At the HSE03 level, Rh4P4Se3S [R3] (remark: doubtful: it includes the strain energy of another functional's geometry) shows an alloy formation enthalpy from the P213 parent compounds RhPSe and RhPS of 10.68 meV per atom.